| Formula | Symmetry | Theory | Remark | KBa2BiO–KBa2SbO mixing energy (P4/mmm endmembers as reference) [meV atom⁻¹] |
|---|---|---|---|---|
| K3Ba6BiSb2O3 | C2/m | PBEsol | - | 0.305 |
| K3Ba6Bi2SbO3 | C2/m | optPBE-vdW | doubtful: it includes the strain energy of another functional's geometry | 0.374 |